Simulation summary

* AlNi (Pm-3m), atomic oxygen adsorbed on the (110) surface, unreconstructed vicinal (5 4 -1) surface, steps along [1-11], 10.5 Å terraces, one O per 9.9 Å of step, O at the step bonded to 1 step-edge Al, 1 terrace Al and 1 step-edge Ni: DFT (PBEsol) (remark: not checked against measurements) energy relative to the most stable terrace site -0.29 eV
* Co (Fm-3m), atomic oxygen adsorbed on the (111) surface, O in a mid-terrace fcc site on unreconstructed vicinal (332), coordinated to 3 terrace Co, close-packed B-type steps (triangular microfacet), terrace width 11.3 Å, one O per 7.3 Å of step: RPBE on rescaled PBEsol geometries (remark: not checked against measurements) energy relative to the most stable terrace site 0.07 eV
* Cu (Fm-3m), atomic boron adsorbed on the (111) surface, unreconstructed, B step (close-packed, triangular microfacet), vicinal (332), terrace width 11.7 Å, 1 B per 7.6 Å of step, B in a mid-terrace hcp hollow bonded to 3 terrace Cu: r2SCAN+rVV10 on rescaled PBEsol geometries (remark: not checked against measurements) energy relative to the most stable terrace site 0.02 eV